Simulation summary

- Sn8Ge2S9Se [P1], neutral S vacancy (site 9 of 9), 40-atom cell, from the pure elements: DFT (r2SCAN) (remark: doubtful: it includes the strain energy of another functional's geometry) ΔE_f 2.1 eV
- ordered In0.875Al0.125Sb [#1], neutral Vac_Sb (site 3 of 8), 32-atom supercell, referenced to the pure elements: optPBE-vdW (remark: doubtful: it includes the strain energy of another functional's geometry) ΔE_f 1.4 eV
- Ga4Se3S [Pmn21], neutral Se vacancy (site 2 of 3), 32-atom cell, from the pure elements: r²SCAN+D3(BJ) ΔE_f 3.2 eV
- Zn6Ni [#63], neutral Vac_Zn (next to 2 Ni and 9 Zn), 28-atom cell, Ni-rich growth conditions: DFT-PBEsol ΔE_f 0.9 eV
- Rh6LaGe4 [#187], neutral N_i, 33-atom supercell, referenced to the pure elements: DFT (r2SCAN) ΔE_f 2.3 eV
- Zn3Cu2PtHf3 [#157], neutral Pt_Zn, 27-atom supercell, referenced to the pure elements: hybrid DFT (HSE06) (remark: doubtful: it includes the strain energy of another functional's geometry) ΔE_f -1.3 eV
- PtRh2Fe [#123], neutral Fe_Pt, 32-atom supercell, referenced to the pure elements: DFT-PBEsol ΔE_f 0.6 eV
- In2AgSc3 [#123], neutral Vac_Sc (12-fold site), 24-atom supercell, referenced to the pure elements: SevenNet-0 (machine-learned potential) ΔE_f 1.4 eV
- AlGa2Pd4Ca [#166], neutral Al_Ga, 32-atom supercell, referenced to the pure elements: hybrid DFT (HSE06) (remark: doubtful: it includes the strain energy of another functional's geometry) ΔE_f -0.3 eV
- Te2Se [#160], neutral Vac_Te (6-fold site), 48-atom cell, Te-rich growth conditions: TM (remark: doubtful: it includes the strain energy of another functional's geometry) ΔE_f 0.8 eV
- ordered RbAsS0.5Se1.5 [#1], neutral Se_S, 32-atom supercell, referenced to the pure elements: DFT (r2SCAN) ΔE_f 0.2 eV
- ScPd7As2 [I4/mmm], neutral Pd vacancy (10-fold site), 30-atom cell, from the pure elements: PET-MAD-S 1.6 (machine-learned potential) ΔE_f 0.8 eV